When the reaction Zn-O + HCl → Zn-Cl + H-O of one molecule with one Zn-O bond in ZnSnO₃ in non-crystalline form (at a single typical bond 1.93 Å long, where the attacked zinc has 4 Zn–O bonds and the leaving oxygen has 3 O–Zn and 1 O–Sn bonds, the reacting one at 110°, 119° and 126° to the others) is calculated with r2SCAN+rVV10 (remark: this method missed its lab check on reaction energies; a learned potential made the glass; other bonds change too; the search is unsure in glasses with a metal; the molecule falls apart with no barrier; the attacked bond doesn't fully break; the energy may include a settling of the glass), the ΔG_rxn (25 °C, each gas at 1 bar) is 0.92 eV, the ΔG_rxn (400 °C, each gas at 1 bar) is 1.55 eV and the ΔG_rxn (900 °C, each gas at 1 bar) is 2.38 eV.

When the reaction La-O + H2 → La-H + H-O of one molecule with one La-O bond in La₂O₃ in non-crystalline form (for one 2.44 Å bond chosen for a low-energy transition state, attacked La bonded to 6 O, leaving O bonded to 4 La at 90°, 119° and 137° to that bond) is calculated with r2SCAN+rVV10 (remark: this method missed its lab check on reaction energies; a learned potential made the glass; other bonds change too; the search is unsure in glasses with a metal; the attacked bond doesn't fully break), the ΔG_rxn (25 °C, each gas at 1 bar) is 0.26 eV, the ΔG_rxn (400 °C, each gas at 1 bar) is 0.76 eV and the ΔG_rxn (900 °C, each gas at 1 bar) is 1.41 eV.